Simulation summary

* LiMoOsGa (F-43m): HSE06 lowest optical phonon frequency at Γ (imaginary shown as negative) 172.7 1/cm
* LaRh2Zn3 (P6/mmm): LDA electronic density of states near the Fermi level (within about 0.2 eV) 0.516 states/eV per atom
* V2MoTe6 (C2/m), -1.5% uniaxial strain along [010]: SOGGA (remark: doubtful) electronic density of states near the Fermi level (within about 0.2 eV) 0.462 states/eV per atom
* Cs2H2SSe (Pm), lattice parameters set to Rb2H2SSe values: rSCAN calculated VBM–CBM gap 3.36 eV
* ordered Cu5Sn0.5Ge0.5 (C2/m): r2SCAN unit-cell parameter a 7.622 Å, b-axis length 7.621 Å, c-axis length 5.542 Å, crystal density 9.073 g/cm3, ⟨d_NN⟩ 2.529 Å, lattice angle β of the conventional cell 109.9 °
* B3NP2 (Imm2), uniaxial strain ε = +2.4% along [001]: r2SCAN energy relative to the unstrained structure 6.804 meV per atom, tension-positive uniaxial stress 9.723 GPa
* PtAg3 (Pm-3m), ε_biax = +2% in the (111) plane: mBEEF electronic density of states near the Fermi level (within about 0.2 eV) 0.285 states/eV per atom, energy relative to the unstrained structure 7.656 meV per atom, direction-averaged in-plane stress σ_ip (positive for tension) 3.530 GPa
* Nb4VCr (Amm2): r2SCAN mean atomic volume 16.2 Å^3/atom
* YGaH6 (R-3m): r2SCAN (remark: without LO-TO splitting) highest optical phonon frequency at Γ 1637 1/cm
* BeMg3STe3 (R3m): PET-OMat-S (machine-learned potential) B_0 43 GPa
* Hf3Ge (Pm-3m): PBEsol E_form -0.32 eV atom⁻¹
* Li2GeSSe2 (Imm2): PET-MAD-S 1.6 (machine-learned potential) E_form -0.92 eV atom⁻¹